Calculated properties

Within PBEsol ΔSCF on r2SCAN+rVV10 geometries, a surface Zr atom (bonded to 6 O, and to N of the adsorbate; 1.5 Å below the adsorbate-free surface's top heavy atom; one of 2 alike) beside intact adsorbed ZrCp(NMe2)3 on (-111)-oriented monoclinic ZrO2 after surface hydroxylation (4.5 × 10¹⁴ OH/cm² in bridging sites) (θ = 0.75 nm⁻²) (remark: its lab check passed, but had no case like this; partly dissociated, with a bond stretched by over 18%; a bond of the surface opens; less sure for a transition metal in a compound) is found to have a Zr 3d5/2 CLS relative to the substrate component of -0.05 eV.